{"formula": "N-vacancy defect near the interface between Si₂N₂O and Si(001)", "case": "z = 2.4 Å into a-Si₂N₂O (z = 0 at interface 1), bonding neighbors: 3 Si", "xc": "TASK", "remark": "one site in one model; one charge is only metastable; the defect moves or rebonds away from this site; the same calculation in HSE06 missed its lab check", "+1/0 CTL with respect to the VBM of Si [eV]": 1.39}